First-principles data

hybrid DFT (HSE06) gives a neutral Pd vacancy (10-fold site) in Pd7ZnAs2Te2 (space group I4/mmm) (24-atom cell) an electronic density of states near the Fermi level (within about 0.4 eV) of 0.335 states/eV per atom.
hybrid DFT (HSE06) predicts that Ni3Cu5 (space group Cmmm) has a Debye characteristic temperature from elastic data of 323.1 K.
DFT (r2SCAN) predicts that gold at the copper position (14-fold site) in Al$_{6}$Cu$_{2}$CoIr$_{3}$ (space group #25) (1 in 8) (remark: doubtful: it includes the strain energy of another functional's geometry) has a substitution energy E$_{sub}$ of 0.16 eV.
hybrid DFT (HSE06) predicts that a (110) slab of strontium hexafluorotitanate (about 9 Å thick (on the ordered crystal's own axes), with H for the outermost F) has an electron affinity χ of 4.61 eV.